- gaseous La(OEt)3: PBE0-D3(BJ) La-L bond length (L bound through O) 2.143 Å, central La atomic charge from intrinsic atomic orbitals 1.24 e, q$_{Bader}$(La), central atom 2.15 e